When MnPt4Li3 in Pmmm is calculated with r²SCAN, the magnetic moment is 0.57 μB/atom.

We ran PBEsol on orthorhombic MgV2O5 in Cmcm (under an applied pressure of 3 GPa) and found that its magnetic moment is 0.25 μB/atom.